Task: estimate the BLYP result for orthorhombic CsRbAgP in Ama2, #40.
Answer: electron effective mass 0.27 mₑ

Task: estimate the HSE06 result for tetragonal ordered Sr0.5Ca0.5TiO3 in I-42m, #121.
Answer: electron effective mass 0.74 mₑ

Task: estimate the HISS result for monoclinic Na3SbCo2O6 in C2/m, #12.
Answer: electron effective mass 0.46 mₑ

Task: estimate the SCAN result for orthorhombic ordered Ba2Hf0.5Zr0.5O4 in Cmmm, #65 (remark: doubtful).
Answer: electron effective mass 0.54 mₑ